DFT results

| compound | space group | method | result |
|---|---|---|---|
| Sn3Mg4Sr2Ge | P-4m2, tetragonal | r2SCAN meta-GGA | occupation n_5s per Sn atom 1.7; DOS-weighted average of E − E_F over occupied Sn 5s states -7.31 eV; occupation n_5p per Sn atom 4.2; DOS-weighted average of E − E_F over occupied Sn 5p states -1.99 eV; occupation n_4s per Ge atom 1.8; DOS-weighted average of E − E_F over occupied Ge 4s states -8.09 eV |
| SnWTa14 | Cmmm, orthorhombic | r2SCAN meta-GGA | unscreened Drude plasma energy 4.54 eV; lowest unscreened intraband plasma energy over electric-field directions 3.74 eV; ħω of the lowest plasmon 21.39 eV; −ε′/ε″ (633 nm) 0.18; solar energy absorption of an opaque layer 37 %; light transmittance τ_v of a 10 nm layer 27 % |
| Co2ErB2 | I4/mmm, tetragonal | r2SCAN meta-GGA | elastic modulus c11 367 GPa; elastic modulus c12 108 GPa; elastic modulus c13 78.4 GPa; elastic modulus c33 210 GPa; elastic modulus c44 112 GPa; elastic modulus c66 172 GPa |
| C11H9BrN2O2 | P-1, triclinic | r²SCAN+rVV10 | volume per atom 10 Å3/atom |
| Hg2K3Cl7 | I4/mmm, tetragonal | r²SCAN+rVV10 shifted to the HSE06 gap | theoretical energy difference ΔE (absorption onset minus band gap) 1.37 eV; direct-transition absorption onset at α = 10 × 10⁴ cm⁻¹ 3.59 eV; α at 589 nm (direct transitions only) 0.00 per μm; η_max of an ideal 0.5 μm thick solar cell (direct transitions only) 2.0 % |
| PdTiHf | P4/mmm, tetragonal | r2SCAN meta-GGA | interband contribution to ε_2 at 3 eV 11; interband contribution to ε_2 at 5 eV 9.9 |
| MoKCsBr6 | P312, trigonal | r²SCAN+U+rVV10 | volume per atom 40 Å3/atom |
| ZnHf4PN2 | P-6m2, hexagonal | r2SCAN meta-GGA | elastic modulus c11 321 GPa; elastic modulus c12 90.7 GPa; elastic modulus c13 105 GPa; elastic modulus c33 294 GPa; elastic modulus c44 123 GPa |